Calculated properties

Bi2Mg14Th2O21 (C2/m) was studied in r2SCAN+U, where its shear modulus equals 81 GPa and its modulus of elasticity equals 199 GPa.
Within DD-RSH-CAM, aluminum sulfide (R-3c) is found to have a computed fundamental gap at the DD-RSH-CAM level of 3.69 eV. Measurements on Al2S3 (P61) find a band gap of 4.1 eV.
Zr4Pt2C3 (P-3m1) was studied in DFT (r2SCAN), where its net magnetic moment μ equals 0.00 μ_B/atom.
Within DFT (r2SCAN), a (001)-oriented surface of HfPt6Sn intermetallic (P4/mmm) is found to have a meta-GGA (r2SCAN) adsorption energy for *H of -0.72 eV, an adsorption energy of OH calculated with the r²SCAN functional of -0.07 eV and a r²SCAN adsorption energy difference ΔE_H − ΔE_OH of -0.65 eV.
K2Na2GaVN4 (P2_1/c) was studied in DFT (r2SCAN), where its computed band gap equals 1.99 eV.
Within DFT (r2SCAN), Zr2FeH5 (zirconium iron hydride) (P4/ncc) is found to have a bulk modulus B_0 of 138 GPa.
Pd5InTe2 (I4/mmm) was studied in DFT (r2SCAN), where its cell volume per atom equals 20.0 Å³/atom.
ZnHfTeO6 (P312) was studied in DD-r2SCANH with spin-orbit coupling, where its computed band gap equals 4.70 eV.
Within r2SCAN+DMFT at 600 K, Ba2CrS4 (barium chromium sulfide) (Pnma) (double counting: following, kelvin: 600) is found to have a magnetic-ion character at the poorer band edge in DMFT, set to 0 if gapless or if a wide band determines the gap of 56 %.
The (213) surface of Li2PrBO4 (I-42m) was studied in DFT (r2SCAN), where its surface energy per unit area equals 1.07 J/m^2.
Within DFT (r2SCAN), CaPt2Al2 (I4/mmm) is found to have a formation energy of -0.96 eV per atom.
ScInAl2O6 (scandium indium aluminum oxide) (Pmc2_1) was studied in a fit to the RPA's screening (on r2SCAN's bands), where its screening parameter μ equals 1.49 Å⁻¹.
Within DFT-PBEsol, platinum diarsenide (Pa-3) is found to have a weighted surface energy of the Wulff shape of 1.39 J/m^2, an equilibrium morphology flatness of 1, an equilibrium crystal shape (ECS) elongation of 1, a sphericity of the equilibrium crystal shape of 0.92 and an energy of formation for a particle 5 nanometres in size of -0.349 eV per atom.
Within hybrid DFT (HSE06), Mn8Fe3H22 (manganese iron hydride) (P-43m) is found to have a computed band gap of 2.22 eV.
Y2Mg10CuSi (P4/nmm) was studied in DFT (r2SCAN), where its shear modulus equals 23 GPa and its modulus of elasticity equals 59 GPa.
MnTiO4 (P21/c) was studied in hybrid DFT (HSE06), where its largest local moment equals 2.55 Bohr magnetons, its magnetic polarization J equals 0.00 T and its E(lowest non-FM order) − E(FM) equals -6 meV per magnetic atom.